{"compound": "SiCl₄ on Si₀.₅Ge₀.₅(100) with mixed Si–Ge dimers, OH on the Si end and H on the Ge end, on alternate sides of the row", "system": "undissociated, 0.82 molecules/nm²", "method": "r2SCAN+rVV10", "remark": "one random arrangement of the alloy", "net Bader charge of the adsorbate [e]": 0.00, "change in vacuum level on adsorption [eV]": -0.04}
{"compound": "EI fragmentation GeF₂(OH) + e⁻ → [OH]⁺ + GeF₂ + 2e⁻ (gas phase)", "method": "r2SCAN-D4//ωB97X-D3(BJ)", "remark": "not checked against measurements", "thermodynamic threshold (T = 0 K) [eV]": 15.05}
{"compound": "bare cubic TaN(100), distorted", "system": "C atom (bonded to H, C and N, and to Ta of the surface; one of 2 alike) of intact adsorbed pyridine, coverage 0.65 per nm²", "method": "r2SCAN ΔSCF on r2SCAN+rVV10 geometries", "remark": "not checked against measurements; the thin slab distorts; the surface is metastable, as it has a lower form; the slab is probably too thin, so it may be 0.4 eV off", "core-level C 1s binding-energy shift (relative to C bonded to H, N and C in gaseous pyridine, after adding the adsorbate-free surface's work function) [eV]": -2.70, "initial-state part of the C 1s shift (relative to C bonded to H, N and C in gaseous pyridine, after adding the adsorbate-free surface's work function) [eV]": 0.10, "final-state (screening) part of the C 1s shift (relative to C bonded to H, N and C in gaseous pyridine, after adding the adsorbate-free surface's work function) [eV]": -2.80}
{"compound": "β-Si3N4", "space_group": "P63/m", "system": "As on N's site, 6h N site, neutral, As relaxed off the site, 1e20 defects/cm³", "method": "r2SCAN + T-matrix and Boltzmann transport", "remark": "this method missed its lab check; this method makes the pure crystal's conductivity far too high", "average inverse relaxation time for phonon-defect scattering at 2 THz (force-constant change ΔK only) [ns⁻¹]": 0.47, "average inverse relaxation time for phonon-defect scattering at 3 THz (force-constant change ΔK only) [ns⁻¹]": 6.5, "average inverse relaxation time for phonon-defect scattering at 4 THz (force-constant change ΔK only) [ns⁻¹]": 11, "average inverse relaxation time for phonon-defect scattering at 6 THz (force-constant change ΔK only) [ns⁻¹]": 110, "average inverse relaxation time for phonon-defect scattering at 8 THz (force-constant change ΔK only) [ns⁻¹]": 130, "average inverse relaxation time for phonon-defect scattering at 12 THz (force-constant change ΔK only) [ns⁻¹]": 110}
{"compound": "reaction Ru(cymene)(tmm)* → Ru(cyclo[C(C(CH3)2)CHCHC(CH3)CHCH])(tmm)* + H* on Ru(0001)", "system": "cymene: p-cymene, tmm: trimethylenemethane", "method": "r2SCAN+rVV10//rev-vdW-DF2", "remark": "this method puts whole depositions too far uphill", "Δ_rE for separately adsorbed species [eV]": -3.39}
{"compound": "gaseous SiI", "system": "name: iodosilylidyne radical", "method": "binary-encounter-Bethe (BEB) theory on Hartree-Fock orbitals with an ωB97M-V threshold", "remark": "not checked against measurements", "σ_ion (total, electron impact, 8 eV) [Å²]": 0.206, "σ_ion (total, electron impact, 10 eV) [Å²]": 0.683, "σ_ion (total, electron impact, 12 eV) [Å²]": 1.80, "σ_ion (total, electron impact, 15 eV) [Å²]": 3.73, "σ_ion (total, electron impact, 20 eV) [Å²]": 6.16, "σ_ion (total, electron impact, 30 eV) [Å²]": 8.62}
{"compound": "bcc Mo(110) under a thin melt-quenched SiO2 layer", "system": "layer of 40 atoms per nm², mean of 2 samples, 112 Å² surface cell", "method": "LAK + Boltzmann transport", "remark": "the same calculation in r2SCAN missed its lab check; a learned potential made the layer", "surface diffuseness 1 − p (0 = fully specular)": 0.716, "resistivity increase due to surface scattering times film thickness, per surface, for thick films, averaged over the direction of current flow [μΩ cm nm]": 7.80, "one surface's contribution to (ρ − ρ_0)d in a thick film with current along [001] [μΩ cm nm]": 9.36, "one surface's contribution to (ρ − ρ_0)d in a thick film with current along [1-10] [μΩ cm nm]": 6.24}
{"compound": "pristine TiN(100)", "system": "reaction SiMe3(NHSiMe3) → SiMe3* + NHSiMe3* (SiMe3(NHSiMe3) = hexamethyldisilazane), in-plane cell area 1.16 nm², pressure of the gas 10 Pa", "method": "transition-state theory on r2SCAN+rVV10", "remark": "this method missed its lab check on sticking probabilities; crowded by its periodic images; the product can fall back, so it assumes a further step that takes 1 s", "log10 of the site-normalised net rate (s⁻¹) at 150 °C, parallel reactions not considered": -7.8, "log10 of the site-normalised net rate (s⁻¹) at 250 °C, parallel reactions not considered": -7.0, "log10 of the site-normalised net rate (s⁻¹) at 350 °C, parallel reactions not considered": -7.1, "log10 of the site-normalised net rate (s⁻¹) at 450 °C, parallel reactions not considered": -7.9}
{"compound": "Sc(C₂H₅)I₂* dissociation to Sc(C₂H₄)I₂* + H* on the Al₃Sc(111) surface exposing both Al and Sc", "method": "harmonic transition-state theory on r2SCAN+rVV10//rev-vdW-DF2", "remark": "the same calculation in rev-vdW-DF2 missed its lab check on barriers; the barrier may be too low, as DFT didn't follow the whole path", "log10(k_1/s⁻¹), forward step, T = 200 °C": 5.5, "log10(k_1/s⁻¹), forward step, T = 300 °C": 6.8, "log10(k_1/s⁻¹), forward step, T = 400 °C": 7.8, "log10 of the reverse rate constant in s⁻¹ at 300 °C, per site at unit coverages": 7.2}
{"compound": "gaseous Y(NiPr2)3", "method": "PBE0-D3(BJ)", "central-atom-to-ligand Y-N distance [Å]": 2.187, "IAO net atomic charge on the central yttrium atom [e]": 1.20, "Bader charge of the central Y atom [e]": 2.11}
{"compound": "vacancy-compensated antipolar Pbca-ZrO₂ (3.12 cation% Al, 3.12 cation% Sc, 1.56% of O sites vacant)", "system": "stress-free, Zr₃₀AlScO₆₃ SQS supercell, one configuration", "method": "HSE06 on r2SCAN+rVV10 geometries", "remark": "not checked against measurements", "energy above the polar orthorhombic phase (Pca2_1) [meV per formula unit]": -2.2}
{"compound": "amorphous-phase HfO₂", "system": "one N2 molecule, transition state at a single cell's bottleneck: centre to nearest atom of the empty glass 1.35 Å, shortest guest–glass separation N···O 2.12 Å", "method": "r2SCAN+rVV10", "remark": "a learned potential made the glass; bonds of the glass change; for the intact gas, which may also react with the glass; the gas reacts beyond the saddle; a lower path may be missing", "overall charge on the molecule by Bader partitioning [e]": -0.29, "internuclear distance of the molecule's bond [Å]": 1.141, "largest atomic displacement u_max (glass atoms only) [Å]": 1.06, "energy cost of deforming the glass [eV]": 2.65}
{"compound": "gaseous Ti(OtBu)", "system": "name: (tert-butoxo)titanium", "method": "r2SCAN-D4//ωB97X-D3(BJ)", "remark": "not checked against measurements", "negative-ion vertical detachment energy [eV]": 0.64}
{"compound": "bixbyite In2O3", "space_group": "Ia-3", "system": "Cu on In's site, charge +1, spin 3/2, on the In site with 6 O at a mean 2.18 Å, about C1 symmetry, nucleus: O with 1 Cu at 2.01 Å and 3 In at 2.17 to 2.23 Å, 2.01 Å from the atom with the most spin, mean of 2 alike", "method": "r2SCAN on HSE06 geometries", "remark": "the ground state is unsure; in a test radical the isotropic part was over 25% off the all-electron value", "isotropic part of the ¹⁷O hyperfine tensor [MHz]": -18.4, "¹⁷O anisotropic hfi parameter (A∥ − a)/2 [MHz]": -9.63}
{"compound": "low quartz (silica)", "system": "Liᵢ, total magnetic moment 0 μB for q = +1 and 1 μB for q = 0", "method": "HISS", "remark": "one charge is never the lowest (negative U); from an extrapolated curve; such barriers missed their lab check, and real ones can be far lower", "classical electron-capture energy barrier from the crossing of the configuration-coordinate curves, initial charge +1 [eV]": 0.51, "non-radiative electron-capture barrier by Marcus theory, starting from charge state +1 [eV]": 0.51, "ΔE_b for h⁺ capture (Marcus), initial charge state 0 [eV]": 2.10}
{"compound": "single-atom H adsorbate on free-standing penta-PdSe₂ monolayer", "method": "HSE06 hybrid DFT", "remark": "such sites, shapes and spins missed their lab check", "total spin moment, charge state +1 [μB]": 0.0, "separation between the H atom and its closest neighbour, Se, for q = +1 [Å]": 1.48, "H atom height h relative to the outer atomic plane of the sheet at charge +1 [Å]": 1.07, "Bader (QTAIM) charge of the H atom, q = +1 [e]": -0.02, "total spin moment, charge state 0 [μB]": 1, "separation between the H atom and its closest neighbour, Se, for q = 0 [Å]": 1.48}
{"compound": "an extra Ru atom in amorphous SiBCN with 8% H", "system": "charge +3, Fermi level at mid-gap, mean over cells' lowest sites", "method": "DD-PBE0 on r2SCAN geometries", "remark": "not checked against measurements; the glass is a bond-switching model; the guest binds to a flaw of the glass in some cells; the glass settled further in some cells; charge or spin leaves the guest in some cells", "E_sol vs. isolated Ru atom [eV]": -2.28}
{"compound": "zinc blende indium arsenide", "space_group": "F-43m", "system": "B(In), neutral charge state", "method": "HSE06 (partly with r2SCAN force constants) + T-matrix and Boltzmann transport", "remark": "the same calculation in r2SCAN missed its lab check", "defect density required to reduce the lattice thermal conductivity by 10% at 300 K [cm⁻³]": 1.4e+19, "defect density required to reduce the lattice thermal conductivity by 50% at 300 K [cm⁻³]": 2e+20}
{"compound": "W(OH)Cl₄* → WCl₄* + OH* on W(110)", "method": "RPBE//rev-vdW-DF2", "remark": "this method puts whole depositions too far uphill", "Δ_rE for separately adsorbed species [eV]": -0.32}
{"compound": "amorphous In-Ga-Zn oxide (In:Ga:Zn = 10:1:1)", "system": "In atom (bonded to 6 O; 2.54 Å from the defect) at interstitial H (charge +1; as a hydroxyl; nearest metals In at 2.5 Å, In at 2.6 Å, In at 2.6 Å, In at 2.9 Å and In at 3.1 Å)", "method": "r2SCAN meta-GGA", "remark": "such values missed their lab check, which had only other elements; a learned potential made the glass", "¹¹⁵In quadrupolar coupling constant C_Q [MHz]": -159, "η (EFG)": 0.80}
{"compound": "bare AlAs(110)", "system": "reaction SiH4(g) → SiH3* + H* (dissociative adsorption; SiH3 goes to the As atom and H to the Al atom) at two bonded surface atoms (bare Al and bare As), slab area 1.36 nm² per cell", "method": "r2SCAN+rVV10", "remark": "charges from the smooth valence density", "total Bader charge of the atoms that came from the gas (with the products adsorbed) [e]": -0.28}
{"compound": "magnesium and hafnium co-doped AlN, rocksalt phase, at 16.7% and 16.7% of the cation sites, respectively", "system": "stress-free, Al₃₂Mg₈Hf₈N₄₈ SQS supercell, one configuration", "method": "r2SCAN meta-GGA", "remark": "not checked against measurements", "lattice constant a [Å]": 4.201}
{"compound": "HfO₂:Sn (Pca2₁, Sn on 18.8% of cation sites)", "system": "cell and ions relaxed to zero stress, single Hf₂₆Sn₆O₆₄ SQS cell, single-domain state, 1 along the long axis, 3 along P measured from the fluorite phase", "method": "r2SCAN meta-GGA", "remark": "not checked against measurements", "C44 [GPa]": 92, "C55 [GPa]": 60, "C66 [GPa]": 118}
{"compound": "N(CH₃)₂ adlayer/MoSi₂(10-11) (hexagonal phase, Si-terminated)", "system": "cell cross-section 1.07 nm^2", "method": "optB88-vdW//rev-vdW-DF2", "remark": "not checked against measurements", "average formation energy per adsorbate at a coverage of 0.9 nm⁻², relative to gas-phase CH₄, NH₃ and H₂ [eV]": 0.79, "average formation energy per adsorbate at a coverage of 1.9 nm⁻², relative to gas-phase CH₄, NH₃ and H₂ [eV]": 0.87, "average formation energy per adsorbate at a coverage of 2.8 nm⁻², relative to gas-phase CH₄, NH₃ and H₂ [eV]": 0.94}
{"compound": "amorphous indium gallium zinc oxide with an atomic ratio of In:Ga:Zn = 3:1:1", "system": "O atom (bonded to 4 In; 3.49 Å from the defect) at an O vacancy holding one H (charge -1; as H on metal; the missing O was bonded to 3 In and 1 Ga; nearest metals Ga at 1.4 Å, In at 2.0 Å, In at 2.5 Å, In at 3.6 Å and Ga at 3.9 Å)", "method": "r2SCAN meta-GGA", "remark": "such values missed their lab check; a learned potential made the glass; metals trap two of the electrons, and in HSE06 such forms are almost never as stable as charge +1", "¹⁷O quadrupole coupling constant (C_Q) [MHz]": -3.08, "η (EFG)": 0.28}
{"compound": "the aqueous cleavage of the Ge-H bond of GeH(GeH3)2-H (a cluster model of germanium) by HF2⁻", "system": "no further explicit waters, etchant at 1 mol/L, direct path with no adduct", "method": "LC-ωPBE-D3(BJ)/SMD//B3LYP-D4", "remark": "this method missed its lab check; the change with temperature is unreliable; with so few waters the separated reactants lie too high, so the etchant seems too reactive; ωB97M-V's barriers for Ge and SiGe are far above those from measured etch rates", "log10 of the pseudo-first-order Eyring rate constant per bond in s⁻¹ at 80 °C and 1 mol/L etchant": -8.0}
{"compound": "nonpolar o-phase (Pbcn) Hf₀.₅Zr₀.₅O₂ (101) film with 3 layers of metal ions and vacuum on both sides", "system": "indices defined for lattice constants 4.9, 5.7, 5.2 Å, hafnium and zirconium occupying alternate planes, nothing adsorbed", "method": "r2SCAN+rVV10", "remark": "not checked against measurements; the film left that phase as it relaxed, and what it became depends on the search", "excess normal force per unit width per face along the 5.69 Å cell edge (positive in tension) [N/m]": 1.29, "excess stress per surface transverse to the 5.69 Å cell edge (positive values tensile) [N/m]": 5.43, "absolute in-plane excess shear stress per surface parallel to the 5.69 Å cell edge [N/m]": 0.07}
{"compound": "transfer of CH₂CHCH₂ from adsorbed Al(CH₂CHCH₂) to the Al/Co-terminated CoAl(110) surface, leaving Al*", "method": "rev-vdW-DF2", "remark": "this method puts whole depositions too far uphill", "Δ_rE for separately adsorbed species [eV]": 0.16}
{"compound": "O vacancy in the near-interface region of amorphous HfO₂ on a single WSe₂ layer", "system": "2.0 Å into the amorphous HfO2 from interface 1, total charge 0, reaction: the O vacancy + H2 → 2 H on its cations", "method": "HSE06+D3(BJ)", "remark": "one path at one site in one model; the start was held apart, and is no minimum; the H2 is bound to the site; not checked against measurements", "total-energy change from initial to final state [eV]": -1.81}
{"compound": "disordered RuO₂ layer on Ru(0001), with 3.8 OH per nm² (a model of ruthenium's native oxide)", "system": "reaction [C2H3O2]* + Ru(tmm)(CO)3 → [C2H3O2]Ru(tmm)(CO)2* + CO (Ru(tmm)(CO)3 = tricarbonyl(trimethylenemethane)ruthenium) at a full inhibitor layer of acetic acid (bound by AcOH + OH* → C2H3O2* + H2O; 3.8 per nm²), simulation cell cross-section 1.57 nm²", "method": "r2SCAN+rVV10", "remark": "not checked against measurements; one patch of a glass that a learned potential made", "reaction energy to the adsorbed products, relative to the separated reactants [eV]": -0.53, "net reaction energy with reactants and products at infinite separation [eV]": 0.83}
{"compound": "the reaction SiH2I2* → SiHI2* + H* on Ni/Si-terminated NiSi(111) precovered with 2.6 Si per nm²", "system": "1.16 nm² cell", "method": "rev-vdW-DF2", "remark": "DFT didn't follow the whole path", "Si-H bond length in the transition state (breaking bond) [Å]": 1.56, "ν_imag of the transition state (magnitude, slab frozen) [cm⁻¹]": 40, "net Bader charge of the adsorbate at the transition state [e]": -0.08, "ZPE difference between transition state and initial state [eV]": -0.04}
{"compound": "Al(C₂H₅)(CH₃)(ads) → Al(CH₃)(ads) + C₂H₅(ads) on Al₃Ti(110) with Al termination", "method": "harmonic transition-state theory on optB88-vdW//rev-vdW-DF2", "remark": "the same calculation in rev-vdW-DF2 missed its lab check on barriers; no saddle, as the path falls straight to the products", "log10(k_1/s⁻¹), forward step, T = 200 °C": 11.6, "log10(k_1/s⁻¹), forward step, T = 300 °C": 11.7, "log10(k_1/s⁻¹), forward step, T = 400 °C": 11.8, "log10 of the reverse rate constant in s⁻¹ at 300 °C, per site at unit coverages": 11.3}